First-principles data

rev-vdW-DF2 predicts that the reaction Ir(C2H4)2(acac)* + O* → Ir(CH3C(O)CHC(CH2)O)(C2H4)2* + OH* on Ir(100) (acac: acetylacetonate) (remark: this method missed its lab check) has a transition-state energy relative to the separately adsorbed reactants of 0.61 eV.

RPBE//rev-vdW-DF2 predicts that the reaction MoCp(CO)2(NO)* + O* → Mo(cyclo[CCHCHCHCH])(CO)2(NO)* + OH* on Mo(321) precovered with 10.8 O per nm² (lateral cell area: 1.67 nm²) has a transition-state energy relative to the separately adsorbed reactants of 2.64 eV.

optB88-vdW//rev-vdW-DF2 predicts that the reaction MoF5(a) + Si(a) → MoF4(a) + SiF(a) on Mo/Si-terminated (110) tetragonal MoSi2 (remark: the same calculation in rev-vdW-DF2 missed its lab check; a much lower path may exist) has a transition-state energy relative to the separately adsorbed reactants of 1.14 eV.

RPBE//rev-vdW-DF2 gives Al(C2H5)3* + ZrF4* → Al(C2H5)3F* + ZrF3* over Al-terminated ZrAl3(110) in the D0_23 structure (remark: the barrier may be too low, as DFT didn't follow the whole path) a transition-state energy relative to the separately adsorbed reactants of 1.03 eV.

r2SCAN+rVV10//rev-vdW-DF2 predicts that the reaction Al(CH3CH(CH2)CH3)2* + CuCl* → Al(CH3CH(CH2)CH3)2Cl* + Cu* on Al/Cu-terminated η2-CuAl(001) (axes b < c < a) (remark: the same calculation in rev-vdW-DF2 missed its lab check) has a transition-state energy relative to the separately adsorbed reactants of 0.33 eV.

rev-vdW-DF2 predicts that the reaction Ru(PhEt)(chd)* + O* → Ru(chd)* + cyclo[C(CH2CH3)(O)CHCHCHCHCH]* on Ru(0001) precovered with 5.0 O per nm² (1.59 nm² cell, PhEt: ethylbenzene, chd: 1,3-cyclohexadiene) (remark: this method missed its lab check on clean surfaces' barriers; only an estimate, as no saddle converged) has a transition-state energy relative to the separately adsorbed reactants of 2.39 eV.

r2SCAN+rVV10//rev-vdW-DF2 predicts that the surface step HfCl4* + SiH3* → HfCl3* + SiH3Cl* at the Si-terminated (210) surface of HfSi (axes b < c < a) (remark: the same calculation in rev-vdW-DF2 missed its lab check) has a transition-state energy relative to the separately adsorbed reactants of 1.01 eV.

rev-vdW-DF2 predicts that H* + MoO2Br2* → HBr* + MoO2Br* on Si-terminated Mo5Si3(110) (remark: this method missed its lab check; a much lower path may exist) has a transition-state energy relative to the separately adsorbed reactants of 2.12 eV.